Calculated properties

[DFT-r2SCAN] Ti16GeSi31 in C2, No. 5: shear modulus = 122 GPa, Young's modulus E = 288 GPa
[DFT-r2SCAN] ScRhSi in Pnma, No. 62: shear modulus = 82 GPa, Young's modulus E = 210 GPa